Crystal  Space group  System  Theory  Remark  Result
AlH(CH₃)₂I* → AlH(CH₃)₂* + I* on θ-CuAl₂(101) (Al/Cu-terminated)  -  -  r2SCAN+rVV10//rev-vdW-DF2  this method puts whole depositions too far uphill; a bond is so stretched that an adsorbate may be little more than its pieces  reaction energy with each species adsorbed separately 0.02 eV
α-aluminium oxide  #167  La dopant on an Al site complexed with a Ge dopant on an Al site, charge 0, spin 1/2, about C1 symmetry, nucleus: Al with 6 O at 1.80 to 2.01 Å, 3.03 Å from the atom with the most spin  DFT-HSE06  this charge is never the stable one  ²⁷Al CQ 5.76 MHz; asymmetry parameter η 0.61; spin-up minus spin-down electron count in the atom's Voronoi cell -0.001 electrons; p-projected spin magnetization within the atom's PAW sphere -0.001 electrons
InAs model cluster In(OH)₂(H₂O)-AsH₂ at the second transition state of its indium–arsenic bond scission by HF in aqueous medium  -  1 further explicit water, etchant at 1 mol/L, a path on which the metal first binds the new group; at this point: 3 H transfers  B3LYP-D4/C-PCM  -  d(In–As) for the bond to the leaving group 2.591 Å; imaginary frequency (absolute value) 1030 cm⁻¹
indium(III) nitride (InN)  -  C dopant on an In site, charge +1, C relaxed off the site  DFT-r2SCAN  -  smallest eigenvalue of the on-site force-constant matrix of C 19.3 eV/Å²; intermediate principal value of the onsite force-constant tensor Φii of the carbon atom 31.7 eV/Å²; maximum principal value of the onsite force-constant tensor Φii of the carbon atom 34.0 eV/Å²
a single Zn adatom on 4H-SiC(0001), with one H on each top Si atom  -  -  rev-vdW-DF2  the same calculation in r2SCAN+rVV10 missed its lab check on barriers; a barrier under about 0.01 eV isn't resolved  activation energy for adatom hopping along the easiest direction 0.001 eV
bare AlSb(110)  -  neutral Be atom on Al's site, 1.61 nm² cell  rev-vdW-DF2//r2SCAN+rVV10  r2SCAN+rVV10 missed its lab check; may include the trapping of the dopant's carrier  ΔE_seg(L6→L1, the top layer), negative for favourable segregation 0.09 eV; segregation energy from the sixth atomic layer to the second atomic layer, negative if favourable 0.20 eV; total-energy difference E_3rd layer − E_6th layer 0.01 eV; segregation energy from the sixth to the fourth atomic layer, negative if favourable -0.01 eV
second saddle point for aqueous scission of the Si-N bond in Si(OH)₃-NH₂ by the F⁻ anion (silicon nitride cluster model)  -  6 further explicit waters, etchant at 1 mol/L, associative path; at this point: Si-N breaks  ωB97M-V/SMD//B3LYP-D4  -  Si-N Wiberg bond order (bond to the leaving group) 0.25; IAO-derived charge of the silicon center 1.87 e; intrinsic atomic orbital (IAO) charge of the departing nitrogen -0.80 e
hafnium zirconate (HfZrO₄)  #7  zirconium–oxygen divacancy, on the O site with 1 Hf + 2 Zr neighbours at a mean 2.11 Å, net spin 0 μB at charge 0 and 1 μB at charge -1  HISS  one charge is never the lowest (negative U); the carrier changes its orbital on the way; one vibration describes it poorly; the host also self-traps holes; from an extrapolated curve; such barriers missed their lab check, and real ones can be far lower  nonradiative hole capture barrier in the Marcus approximation, charge state -1 before capture 0.17 eV